DFT results

Calculations on O_i-Al_Ga in monoclinic gallium oxide (charge -1, spin 1/2, on the Ga site with 6 O at a mean 2.00 Å, about C1 symmetry, nucleus: Ga with 6 O at 1.93 to 2.15 Å, 2.54 Å from the atom with the most spin) with DD-PBE0 on HSE06 geometries (remark: this charge is never the stable one) yield a nuclear quadrupole coupling constant (NQCC) of gallium-69 of 20.6 MHz and a net spin within the atom's Voronoi cell of -0.005 electrons.
With PBEsol on HSE06 geometries, we obtain for Ga_N in wurtzite gallium nitride (charge 0, spin 1, about C3v symmetry, nucleus: Ga with 4 N at 1.95 to 1.96 Å, 3.73 Å from the atom with the most spin, mean of 3 alike) a nuclear quadrupole coupling constant (NQCC) of gallium-69 of 3.51 MHz and a net spin within the atom's Voronoi cell of 0.001 electrons.